1. triclinic ScInN₂ (P1, #1), Ti substitutional on Sc (site 3 of 3), 1 in 6: HSE06 theoretical largest spacing between adjacent energy levels near the Fermi level 2.531 eV, theoretical ε(lowest unoccupied) − ε(highest occupied) 0.000 eV
2. rhombohedral La₂CuSi (R3m, #160), (112̄0)-oriented surface, 6.3 Å film: HISS (remark: doubtful: it includes the strain energy of another functional's geometry) surface energy σ 1.0 J/m2
3. cubic CaLa₂O₄ (Fd3̄m, #227), neutral La vacancy, 28-atom cell, from the pure elements: HSE06 (remark: doubtful: it includes the strain energy of another functional's geometry) defect formation energy 13.2 eV
4. tetragonal Ra₂LuMoO₆ (I4/mmm, #139), Se substitutional on O, 1 in 18: PBEsol (remark: doubtful: the cell isn't fully relaxed) mean density of states in a window of roughly ±0.4 eV centred on E_F 0.393 states/eV per atom
5. monoclinic RuCoNi (C2/m, #12), (100)-oriented surface, 20.9 Å film: SOGGA magnetization M 0.6 Bohr magnetons per atom
6. triclinic Cu₂HfS₂Se (P1̄, #2): r²SCAN theoretical largest spacing between adjacent energy levels near the Fermi level 0.918 eV, theoretical ε(lowest unoccupied) − ε(highest occupied) 0.918 eV
7. tetragonal Li₂V₂Os₂SnPb (P4̄m2, #115): r²SCAN V/N 15 Å³/atom
8. B-niobium pentoxide, Y substitutional on Nb, 25% Y: PBEsol theoretical largest spacing between adjacent energy levels near the Fermi level 2.203 eV, theoretical ε(lowest unoccupied) − ε(highest occupied) 0.220 eV; vs experimental value: undoped Nb2O5 (amorphous): band gap 3.4 eV
9. orthorhombic LaGaSe₂ (Pmn2₁, #31), neutral Ga vacancy, 32-atom cell, from the pure elements: r²SCAN defect formation energy 1.0 eV
10. orthorhombic MnFe₂Co₈Ni (Cmm2, #35), (010)-oriented surface, 15.7 Å film: PBEsol magnetization M 1.7 Bohr magnetons per atom
11. TiAl7 (Fm-3m): PBEsol mean density of states in a window of roughly ±0.4 eV centred on E_F 0.612 states/eV per atom
12. trigonal RbNaHgF₆ (P312, #149), neutral F vacancy, 27-atom cell: r²SCAN average outward displacement of the defect's nearest neighbors 0.281 Å, maximum host-atom displacement Δr_max 0.647 Å
13. triclinic Pb₇S₂Se₃Te₂ (P1̄, #2), Sb substitutional on Se (site 1 of 2), 1 in 6: r²SCAN lattice parameter a 4.388 Å, b-axis lattice constant 7.661 Å, lattice constant c 13.26 Å, mean distance between the dopant and its 6 nearest neighbours 3.125 Å, relative change in mean atomic volume 0.710 %
14. monoclinic Rh₃PtTe₈ (C2/m, #12), neutral Rh vacancy (site 1 of 2), 36-atom cell: r²SCAN mean density of states in a window of roughly ±0.4 eV centred on E_F 0.423 states/eV per atom
15. NaMnCl3 (R-3), (10-11) surface, 10.8 Å film: r²SCAN E_vac − E_VBM 5.9 eV
16. tetragonal PbSn₄SeTe₄ (I4/mmm, #139), (100)-oriented surface, 4.4 Å film: r²SCAN electron affinity χ 3.6 eV
17. hexagonal Sn₂GeSi (P6₃mc, #186), Bi substitutional on Sn (next to 1 Ge and 3 Sn), 1 in 16: HSE06 mean density of states in a window of roughly ±0.4 eV centred on E_F 0.199 states/eV per atom
18. PtFeO₂, (112̄0)-oriented film, about 8 Å thick (on the ordered crystal's own axes), with Ni for the outermost Fe: HSE03 (remark: doubtful: this k-mesh is coarse for a metal) vacuum work function 4.4 eV
19. monoclinic WMo₁₀ (C2/m, #12), (100)-oriented surface, 14.3 Å film: r2SCAN+SOC vacuum work function 4.3 eV
20. Hf6ZrTi2 (P6/mmm): MACE-MPA-0 (machine-learned potential) softest optical mode frequency at q = 0 (negative if unstable) 58.48 1/cm
21. tetragonal Pu₂Pt₂In (P4/mbm, #127): HSE06 (remark: not the ground state) theoretical E_gap 0.0 eV
22. tetragonal Ti₄CrGa₃ (I4/mmm, #139), vanadium substitutional on Ti, 1 in 16: r²SCAN lattice parameter a 4.204 Å, lattice constant c 13.49 Å, mean distance between the dopant and its 14 nearest neighbours 2.846 Å, relative change in mean atomic volume -0.659 %
23. RbAu2PSe4 (I222), (010) surface, 12.0 Å film: PBEsol E_vac − E_VBM 4.9 eV
24. tetragonal Ba₂AgO₄ (I4/mmm, #139): r2SCAN+rVV10 (remark: doubtful: it includes the strain energy of another functional's geometry) formation enthalpy -1.9 eV atom⁻¹
25. rhombohedral HgZn₄STe₄ (R3m, #160): PBEsol Hill-averaged shear modulus G_H 20.83 GPa, Hill-averaged Young's modulus 54.95 GPa, C11 79.65 GPa, C12 35.28 GPa, C13 32.42 GPa, C33 96.41 GPa
26. Ca2AgAl7 (P4mm), neutral Al-on-Ag antisite, 40-atom cell: r²SCAN mean density of states in a window of roughly ±0.4 eV centred on E_F 0.234 states/eV per atom
27. cubic MgAg₂Cu (Fm3̄m, #225), (110)-oriented surface, 8.9 Å film: r²SCAN surface energy σ 1.1 J/m2
28. hexagonal La₃CuGeS₇ (P6₃, #173): r2SCAN+D3(BJ)-ATM formation enthalpy -1.9 eV atom⁻¹
29. tetragonal Ni₅AsTe₂ (I4/mmm, #139), free-standing 2D crystal, 3 layers: HSE06+D3(BJ) vacuum work function 4.5 eV
30. tetragonal RhNi₄ (I4/m, #87), (110)-oriented surface, 4.0 Å film: PBEsol+SOC vacuum work function 4.6 eV
31. MgYCu2 (Fm-3m), Sc substituting for Y, 1 in 8: r²SCAN ΔE_sub -0.1 eV
32. cubic barium gallate (Fd3̄m, #227): LDA (remark: doubtful: it includes the strain energy of another functional's geometry) formation enthalpy -2.2 eV atom⁻¹